Compound, Symmetry, Theory, Remark, Result, experimental value
Sr3BiN (110) [Pm-3m] grown on Sr3GeO (100) [Pnma], -, r2SCAN+rVV10, -, work of separation 1.65 J/m²; shortest distance across 2.53 Å; interface dipole -0.419 eV, -
In2Se3-oct on GaS, -, r2SCAN+rVV10 with HSE06 band edges, this method failed a lab check: barrier for holes, hole barrier from the lower sheet into the upper 0.0340 eV, -
Pd2Si (0001) [P-62m]/MgO2H2 (0001) [P-3m1] interface, -, r2SCAN+rVV10 with HSE06 band edges, this method failed a lab check: a barrier's change between two metals on one substrate, electron barrier 4.40 eV; hole barrier 2.14 eV, -
PbBr2 (101) [Pnma] grown on CdTe (110) [F-43m], -, r2SCAN+rVV10, -, work of separation 0.409 J/m²; shortest distance across 2.85 Å; interface dipole -0.345 eV, -
In0.25Al0.75As0.375P0.625/Zn0.25Cd0.625Mg0.125S on GaAs(110), -, HSE06 with spin–orbit coupling, this method failed a lab check: barrier for electrons, electron barrier from the first layer into the second -0.540 eV, -
cubic V2MnFe, No. 225, r2SCAN meta-GGA, -, shear modulus 95 GPa; Young's modulus 223 GPa, -
orthorhombic Ta3Mo2B2, No. 65, r2SCAN meta-GGA, -, density 13.32 g/cm³; energy above competing phases 34 meV/atom; cohesive energy 7.36 eV/atom; states at Fermi level 0.36 per eV per atom, -
"CrB (111) [Cmcm] grown on BeS (100) [F-43m], coincidence cell 2", -, r2SCAN+rVV10, this method failed a lab check: work of separation, work of separation 1.16 J/m², -
Y3CuGeS7, P63, DD-r2SCANH with spin-orbit coupling, -, calculated band gap 3.04 eV, "band gap 2.12 eV (hexagonal, approximate value)"
tetragonal Li3Ga2BTe2S4, No. 122, r2SCAN meta-GGA, -, bulk modulus 46 GPa, -
Be–BP (110) interface, -, r2SCAN with HSE06 band edges, this method failed a lab check: a barrier's change between two contacts on one III–V crystal; this method failed a lab check: a barrier's change between two nitrides or other such compounds on Si or Ge, electron barrier 1.42 eV; hole barrier 0.532 eV, -
"β-Ga2O3/β-In0.5Al0.5GaO3 heterojunction, (010) orientation, at the in-plane lattice constant of β-Ga2O3", -, a dielectric-dependent hybrid with spin–orbit coupling, this method failed a lab check: barrier for holes, hole barrier from the first layer into the second -0.241 eV, -
I4/mcm W2B(211) on Pm-3m BaSnO3(100), -, r2SCAN+rVV10, this method failed a lab check: work of separation, work of separation 2.61 J/m², -
ZrRu (110) [Pm-3m] grown on Sb2Te (0001) [P-3m1], -, r2SCAN+rVV10, -, work of separation 1.95 J/m²; shortest distance across 2.58 Å; contact potential -0.0470 eV, -
NaCl (100) [Fm-3m]/CaTiO3 (010) [Pnma] stack, -, r2SCAN+rVV10 with HSE06 band edges, -, valence offset (film less substrate) -0.153 eV; conduction offset (film less substrate) 2.61 eV, -
ZrSe2 (0001) [P-3m1] grown on Si (111) [Fd-3m], -, r2SCAN+rVV10, -, shortest distance across 2.37 Å, -
Na3As (0001) [P63/mmc] grown on TiCoSb (100) [F-43m], -, r2SCAN+rVV10, -, work of separation 0.956 J/m²; shortest distance across 2.40 Å; interface dipole -1.89 eV, -
hexagonal Sc2B2O, No. 194, r2SCAN meta-GGA, -, energy given off on taking up solid Mg 0.00 eV per Mg atom; mass that the first step takes up as Mg 0.0 %, -
LiOH (001) [P4/nmm] grown on SrGd2O4 (001) [Pnma], -, r2SCAN+rVV10, -, work of separation 0.710 J/m²; shortest distance across 1.60 Å; interface dipole -1.57 eV, -
orthorhombic HoNi4Al, No. 65, r2SCAN meta-GGA, -, bulk modulus 155 GPa, -
"P63/mmc Ti(10-10) on Pmc21 AlGaN2(010) [wurtzite (10-10)], fit 2", -, r2SCAN+rVV10, this method failed a lab check: work of separation, work of separation 3.40 J/m², -
P-3m1 SnS2(0001) on R-3m Ca2AsI(0001), -, r2SCAN+rVV10, -, work of separation 0.119 J/m²; shortest distance across 3.55 Å; interface dipole 0.558 eV, -
In0.1875Ga0.8125As/AlAs0.25P0.75 on GaAs(001), -, HSE06 with spin–orbit coupling, -, electron barrier from the first layer into the second -0.0560 eV; hole barrier from the first layer into the second 0.891 eV; calculated first layer's gap 1.03 eV; calculated second layer's gap 1.87 eV, -
TiGe2 (010) [Fddd] grown on FeNi (101) [P4/mmm], -, r2SCAN+rVV10, -, work of separation 3.18 J/m²; shortest distance across 2.35 Å; contact potential -0.374 eV, -